Simulation summary

When Y7GaN8 [P3m1] (on the lattice of In7GaN8) is calculated with LAK, the average electron effective mass is 0.40 mₑ.

When tetragonal HfSnO$_{2}$S [P4/mmm] (pressure: 6 GPa) is calculated with DFT (PBEsol), the average electron effective mass is 0.10 mₑ.

We ran GLLB-SC on trigonal PtSnS$_{4}$ [P-3m1] and found that its average electron effective mass is 0.44 mₑ.

We ran DFT (PBEsol) on Ba2LaAg5S6 [C2/m] and found that its average electron effective mass is 0.54 mₑ.

When monoclinic Ga$_{2}$InScO$_{6}$ [Cm] ((001) in-plane biaxial strain of +2%) is calculated with DFT (PBE), the average electron effective mass is 0.30 mₑ.

When Ba2ZrTiO6 [Amm2] (+3% biaxial strain in the (001) plane) is calculated with DFT (PBEsol), the average electron effective mass is 1.53 mₑ.

We ran DFT (PBE) on YLuO3 [P3m1] (+1.5% biaxial strain in the (0001) plane) and found that its average electron effective mass is 0.43 mₑ.

We ran DFT (PBEsol) on chalcopyrite AgInS2 [I-42d] (+1% biaxial strain in the (110) plane) (remark: doubtful: the gap is so narrow that the bands may be inverted) and found that its average electron effective mass is 0.06 mₑ.